Simulation summary

| crystal | symmetry | case | method | remark | result |
|---|---|---|---|---|---|
| Nb3Te5 | P1 | neutral v_Te center (site 8 of 10), 32-atom cell, Te-rich | r²SCAN-L | doubtful: it includes the strain energy of another functional's geometry | E_f 3.45 eV |
| Au2SnSb | R-3m | (11-20) slab, 14.2 Å film | DFT (r2SCAN) | - | electronic density of states near the Fermi level (within about 0.2 eV) 0.470 states/eV per atom |
| Hf2Sn2S3Se5 | P3m1 | neutral Hf vacancy (next to 6 Se), 36-atom cell, from the pure elements | revTPSS | doubtful: it includes the strain energy of another functional's geometry | E_f 7.40 eV |
| Pb2RuBiO6 | P21/c | (001) slab, 16.6 Å film | r²SCAN+rVV10 | not the ground state | ionisation energy 4.60 eV |